Si2N2O (Cmc21), B migration by the interstitial mechanism, path: the lowest for long-range travel along one line, charge +3; PBEsol (remark: a rival form or path lies close; not checked against measurements); ΔP_min, lowest principal value of the transition-state elastic dipole tensor less the orientational average of the ground-state one (P > 0 for expansion) -11.4 eV; intermediate principal component of the activation elastic dipole, saddle point minus orientation-averaged ground state (positive if it expands the crystal) -4.9 eV; largest principal value of the saddle-point elastic dipole tensor relative to the orientationally averaged ground-state dipole tensor (positive for lattice expansion) 12.6 eV
added Co atom in a-GeSe, q = +2, midgap Fermi level, mean over the most stable site in each supercell; r2SCAN+rVV10 on r2SCAN geometries (remark: not checked against measurements; a learned potential made the glass); solution energy relative to bulk Co 0.30 eV; E_sol vs. isolated Co atom -4.59 eV
SiH3 adsorbed on Si-terminated CoSi2(111) precovered with 2.7 Me-amd per nm², 1.49 nm² cell, Me-amd: N,N'-dimethylacetamidinate; rev-vdW-DF2 (remark: this method missed its lab check on clean surfaces; the layer has a lower arrangement that the search missed); energy of formation from SiH₄(g) and H₂(g) -1.09 eV
clean (110) surface of In₀.₅Ga₀.₅As, recoil ejection of As from the surface, kick 25° from the outward normal at a random open azimuth to the As atom, which has 2 As-In and 1 As-Ga bonds to the surface and is outermost, 1.46 nm² cell at 0 K, one trajectory after a recoil of 7.719 eV; r2SCAN molecular dynamics; peak pull-back force F_max(As) 3.23 eV/Å; height gained by the arsenic atom at the force maximum 1.09 Å; outgoing angle θ_out measured from the normal as the As gets clear of the surface 57 deg; lateral kinetic energy of the As atom as it clears the surface 0.64 eV; kinetic energy of the substrate when As clears the surface 0.51 eV; maximum slab-atom displacement d_max as the As clears the surface 1.86 Å
amorphous mixed oxide of indium, gallium and zinc in the atomic proportions 3:1:1, O atom (bonded to 2 In and 2 Ga; to 1 In and 3 Ga without the defect; 2.64 Å from the defect) at an O vacancy holding two H (charge 0; as two H on metals; the missing O was bonded to 1 In and 2 Ga; nearest metals Ga at 2.0 Å, Ga at 2.2 Å, In at 2.7 Å, In at 3.4 Å and In at 3.6 Å); r2SCAN (remark: such values missed their lab check; a learned potential made the glass); ¹⁷O quadrupole coupling constant (C_Q) 2.74 MHz; EFG asymmetry parameter η 0.60
ordered GeSe₀.₇₅S₀.₂₅ (P1̄), Ti interstitial, ordered alloy; r2SCAN+rVV10 with HSE06 band edges (remark: a lower state may be missing); zero-phonon line for hole capture in charge state 0 0.83 eV; relaxation energy E_rel (hole capture, initial charge 0) 0.17 eV; mean phonon energy ħω for hole capture at q = 0 21 meV; S (Huang–Rhys, lower bound) for h⁺ capture at q = 0 8.1; classical barrier height Eb for nonradiative h⁺ capture at q = 0 0.67 eV; 300 K emission peak width (FWHM) for capture of a VBM hole by the 0 charge state 0.22 eV
binding of Br⁻ to [Pd(H₂O)₄]²⁺ in aqueous solution to form [PdBr(H₂O)₃]⁺ and H₂O; PBE0-D3(BJ)/SMD//B3LYP-D4 with no outer waters (remark: the same calculation in ωB97M-V/SMD missed its lab check; the method's mean absolute error on like measurements is 10.0 log units); common logarithm of the equilibrium binding constant at 25 °C 17.3
low-density a-InGaZnO₄ model with ρ = 5.53 g·cm⁻³, H atom (neighbours Zn at 1.82 Å (which has 3 O), In at 1.85 Å (4 O); nearest O at 2.33 and 2.58 Å) at an O vacancy holding one H (charge 0; as H on metal; the missing O was bonded to 2 In and 1 Ga; nearest metals In at 1.7 Å, In at 2.1 Å, Ga at 2.9 Å, Zn at 3.0 Å and Ga at 3.1 Å); LAK on r2SCAN geometries (remark: a learned potential made the glass; it may ionize in a larger cell; this form is never the stable one in HSE06); s contribution to the local spin moment in the PAW sphere 0.042 electrons
Si(110) with one H on each top Si atom, etch step OH(g) → OH (on the site's own Si and its neighbour Si), with the surface's Si-Si parted (the first reaction of OH• near the Si-Si back bond of (*Si)(*SiH)2Si(OH)), 1.25 nm² surface cell; r2SCAN+rVV10; zero-point energy (ZPE) contribution to the barrier height, relative to the path's starting point -0.03 eV; difference in zero-point vibrational energy between the transition state and the separated reactants 0.12 eV; ZPE correction to the reaction energy (separated reactants → product) 0.15 eV
SiI₃CH₃ adsorbed on the Si/Ti-terminated Ti₅Si₃(0001) surface; rev-vdW-DF2 (remark: the program warned about an electronic state; some starts fell apart, so it may be short-lived); ΔZPE_ads 0 eV; net atoms-in-molecules (AIM) charge of the adsorbate -0.20 e; ΔΦ_ads at an area of 1.44 nm² per adsorbate -0.93 eV; highest harmonic wavenumber of the adsorbate 3036 cm^-1
Al replacing Si at the coincidence interface between Si-terminated NiSi₂(111) and Si-terminated 3C-SiC(111), solute coverage 1 atom per 1.13 nm², 9:13 coincidence cell, 13.9° rotation, SiC strained 2.9% and 2.9%; PBEsol (remark: not checked against measurements; an idealized interface, with no sites tried inside the SiC); impurity segregation energy at the most favourable site with respect to a substitutional lattice site in bulk NiSi₂ (negative = exothermic) 0.13 eV
indium gallium oxide (amorphous, 3 In per 1 Ga), Ga atom (bonded to 6 O; 3.65 Å from the defect) at interstitial H (charge -1; as H on metal; nearest metals Ga at 1.7 Å, In at 2.3 Å, Ga at 2.9 Å, Ga at 3.2 Å and In at 3.3 Å); HSE06 on r2SCAN geometries (remark: such values missed their lab check; a learned potential made the glass; usually not the lowest form at this charge); NQCC C_Q for Ga-71 13.1 MHz
w-AlN, pair made of substitutional Li on the Al site and a H interstitial, charge -1, atom: Al with 4 N at 1.84 to 1.92 Å and 1 Li at 2.57 Å, 2.6 Å from the defect; r2SCAN; ground-state q_Bader(Al) 2.39 e; Al Bader charge variation ΔQ with respect to the perfect lattice -0.01 e
orthorhombic (Pca2_1) ZrO₂(001) ferroelectric capacitor with Pt(110) electrodes at zero bias, 8 cation planes thick, fcc Pt strained to fit the film, abrupt single-domain model, polarization counted from cubic fluorite, polarized from bottom to top, with one O moved from the film's outermost layer into the electrode at the bottom interface, one per 80 Å², neutral cell, planes counted from the interface that the polarization points away from; r2SCAN+rVV10 (remark: not checked against measurements; the electrode is strained by up to 5.3%; an electrode reconstructed; the defect may be spread over several sites); LDOS at EF (cation plane 1) 0.032 per eV per cation; LDOS at EF (cation plane 2) 0.0022 per eV per cation; LDOS at EF (cation plane 3) 0.00015 per eV per cation; LDOS at EF (cation plane 4) 1.2e-05 per eV per cation; LDOS at EF (cation plane 5) 1.7e-05 per eV per cation; LDOS at EF (cation plane 6) 0.00024 per eV per cation
organosilicate glass (SiCOH) with one methyl group to each Si (modelled as Si22C22O33H66), reaction Si-CH3 + HBr → Si-Br + CH4 of one molecule with one Si-CH3 bond, at one 1.84 Å bond picked for a low transition state, with the attacked Si bonded to 3 O and 1 C, and the leaving C to 3 H and 1 Si at angles of 111°, 111° and 112° to the bond; rev-vdW-DF2 on r2SCAN+rVV10 geometries (remark: not checked against measurements; the glass is a bond-switching model); E(pre-reaction complex) − E(empty glass) − E(free molecule) -0.50 eV
zinc blende InP, pair made of a P-on-In antisite defect and substitutional S on the P site, charge +1, C3v symmetry, local vibrational mode: the highest of 6 found about its light atoms, 2-fold degenerate; PBEsol at r2SCAN's lattice (remark: further local modes may be missing); harmonic vibrational frequency (64-site supercell, single k-point) 375 cm^-1
SiHI₂ adsorbate on Co/Si-terminated CoSi(100) with a preadsorbed iPr-amd density of 1.3 nm⁻², 1.56 nm² cell, iPr-amd: N,N'-diisopropylacetamidinate; optB88-vdW//rev-vdW-DF2 (remark: the same calculation in rev-vdW-DF2 missed its lab check on clean surfaces; a bond is so stretched that an adsorbate may be little more than its pieces; the clean surface's cell may differ in width); adsorption energy difference from the bare surface (positive if weaker) -0.06 eV
β-Si3N4(0001) with 6.0 NH2 and 6.0 NH per nm², then modified (NH2 replaced by Br: 0.7 per nm²), recoil ejection of SiBr from the surface, SiBr recoiling as a unit along the outward normal, bound to the surface by 3 Si–N bonds, its Si initially 2.30 Å below the uppermost atom, 1.50 nm² supercell at 0 K; PBEsol on r2SCAN geometries (remark: not checked against measurements); unrelaxed binding energy of SiBr (cost of removal as a neutral unit, all atoms fixed) 12.94 eV
CuInP₂Se₆ monolayer with the CuInP₂S₆ prototype structure, under -1% biaxial strain, relaxed from a polar initial structure, polarization up; HSE06 on r2SCAN+rVV10 geometries (remark: not checked against measurements); out-of-plane 2D polarization (positive upward) 3.33 pC/m; out-of-plane electrostatic potential difference Δφ, vacuum above minus below 0.376 V
amorphous In-Ga-Zn oxide (In:Ga:Zn = 1:1:4), O atom (bonded to 1 Ga and 3 Zn; 3.67 Å from the defect) at interstitial H (charge -1; as a hydroxyl; nearest metals Zn at 2.3 Å, Zn at 2.5 Å, Zn at 2.5 Å, Zn at 2.6 Å and Zn at 2.9 Å); r2SCAN (remark: such values missed their lab check; a learned potential made the glass; metals trap two of the electrons, and in HSE06 such forms are almost never as stable as charge +1; includes a lasting rearrangement of the glass); ¹⁷O quadrupole coupling constant (C_Q) -1.92 MHz; EFG asymmetry parameter η 0.29
Ir(111), with a quarter layer of O in fcc hollows (2×2), band of the antisymmetric Ru-C stretch of CH bonded to two C and Ru (4 modes per cell) at the reacting site after the step RuCp2 → C10H9Ru* + H* (RuCp2 dissociates at a C-H bond of a ring), cell area 1.0 nm²; PBEsol (remark: the product may have lower forms); mean bond length ⟨r⟩ of the stretching bonds 2.178 Å
single cobalt atom substituted into the copper lattice 4.1 Å beneath the (111) face; rev-vdW-DF2; height of the cobalt atom over the uppermost atoms of the pristine surface -4.14 Å; displacement Δr of Co from its nominal lattice site 0.00 Å; Co–Cu nearest-neighbour distance 2.53 Å; Bader charge on Co 0.03 e; maximum host-atom displacement Δr_max 0.02 Å
amorphous In-Ga-Zn oxide (In:Ga:Zn = 3:1:2), Zn atom (bonded to 4 O; 2.73 Å from the defect) at an O vacancy (charge +2; the missing O was bonded to 2 In and 1 Zn; nearest metals Zn at 2.2 Å, In at 2.3 Å, In at 2.4 Å, Zn at 2.7 Å and In at 3.0 Å); HSE06 on r2SCAN geometries (remark: such values missed their lab check; a learned potential made the glass; includes a lasting rearrangement of the glass; the sign means little, as η is near 1); ⁶⁷Zn C_Q -13.6 MHz
reaction Ni(iPr-dad)2(g) + 5 CH3OH(g) → Ni(s) + 4 HCN(g) + 5 CO(g) + 12 CH4(g), iPr-dad: 1,4-diisopropyl-1,4-diazabutadiene; RPBE//rev-vdW-DF2 (remark: this method missed its lab check, putting depositions too far uphill); electronic energy of reaction 0.46 eV; free energy change of the reaction at 200 °C, 1 bar of each gas -11.73 eV; free energy change of the reaction at 300 °C, 1 bar of each gas -13.95 eV; free energy change of the reaction at 400 °C, 1 bar of each gas -16.15 eV
clean GaN (101̄0), reaction N2H4(g) → NH2* + NH2* (dissociative adsorption; NH2 goes to the Ga atom and NH2 to the N atom) at two bonded surface atoms (bare Ga and bare N), 1.32 nm² surface cell; HSE06-D3(BJ)//r2SCAN+rVV10 (remark: r2SCAN+rVV10 missed its lab check on barriers; its electronic state is in doubt); activation barrier relative to the adsorbed state 3.42 eV; ETS relative to separated reactants 1.31 eV; Ea,rev 3.27 eV
clean Ta(110), surface Ta atom (bonded to 10 Ta, and to Si of the adsorbate; level with the adsorbate-free surface's top heavy atom) beside reacted SiHMe3 (split into C3H9Si (on Ta) and H (on Ta)), surface concentration Γ = 0.81 nm⁻²; RPBE ΔSCF on r2SCAN+rVV10 geometries (remark: its lab check passed, but had no case like this; other products may be lower); Ta 4f7/2 BE (vs. EF, one-point calibration to experiment) 21.88 eV; tantalum 4f7/2 core-electron binding energy shift (ΔCEBE) from the same level in the substrate 0.32 eV
interstitial H in amorphous Ga-Zn oxide (Ga:Zn = 1:5); DD-PBE0 + transition-state theory with r2SCAN prefactors (remark: a learned potential made the glass; the activation energy is too high, to judge by measurements); standard deviation over samples of the activation energy of the defect's diffusivity at charge +1, 100 to 400 °C 0.22 eV
otherwise clean AlAs(110) surface, reaction Al(CH3)2* → AlCH3* + CH3* (decomposition of an adsorbed fragment; the group's CH3 moves to a surface Al atom that is bonded to its site, and its Al atom bonds to a surface As atom that is two bonds from its site) at two bonded surface atoms (Al-CH3 and As-Al(CH3)2), 1.36 nm² surface cell; transition-state theory on rev-vdW-DF2//r2SCAN+rVV10 (remark: r2SCAN+rVV10 missed its lab check on barriers; the surface rearranged as it relaxed; this method's largest rise lies between other states); log10 of the rate coefficient in s⁻¹ for crossing the barrier from the path's starting point at 400 °C 11.1; log10 of the rate coefficient in s⁻¹ for crossing the barrier from the path's starting point at 550 °C 11.5; log10 of the rate coefficient in s⁻¹ for crossing the barrier from the path's starting point at 700 °C 11.8
indium zinc oxide (amorphous, 2 In per 1 Zn), O atom (bonded to 3 In; 3.56 Å from the defect) at interstitial H (charge -1; as H on metal; nearest metals Zn at 1.7 Å, In at 2.0 Å, Zn at 2.5 Å, In at 3.1 Å and In at 3.3 Å); LAK on r2SCAN geometries (remark: such values missed their lab check; a learned potential made the glass; usually not the lowest form at this charge; includes a lasting rearrangement of the glass); ¹⁷O quadrupole coupling constant (C_Q) 4.31 MHz
(101) face of alpha-cristobalite SiO₂ carrying 4.9 hydroxyls per square nanometre as single silanols, adsorbed product of the step O-SbCl2* + H → O-SbCl* + HCl (earlier: SbCl3 binds at O-H and loses Cl as HCl), surface concentration Γ = 0.61 nm⁻²; r2SCAN on r2SCAN+rVV10 geometries (remark: the product may have lower forms); ΔE_vac (adsorbate-covered minus adsorbate-free surface) -0.16 eV
bare Au(111), ordered monolayer of the amine C8H19N (R-NH2 → RNH2*, R = octyl), 4.58 molecules per nm², 1 per cell; optB88-vdW on rev-vdW-DF2 geometries (remark: not checked against measurements; noisy by about 0.05 eV; without the herringbone reconstruction); Φ_bare 5.46 eV
amorphous mixed oxide of indium, gallium and zinc in the atomic proportions 1:3:6, Zn atom (bonded to 4 O; to 5 O without the defect; 2.58 Å from the defect) at an O vacancy with one H 4.0 Å away (charge -1; as H on metal; the missing O was bonded to 2 Ga and 2 Zn; the metals nearest to the vacant site are Ga at 1.3 Å, Zn at 1.8 Å, Zn at 2.0 Å, Zn at 3.1 Å and Ga at 3.6 Å); r2SCAN (remark: such values missed their lab check; a learned potential made the glass; metals trap two of the electrons, and in HSE06 such forms are almost never as stable as charge +1; includes a lasting rearrangement of the glass); ⁶⁷Zn C_Q 29.7 MHz; EFG asymmetry parameter η 0.34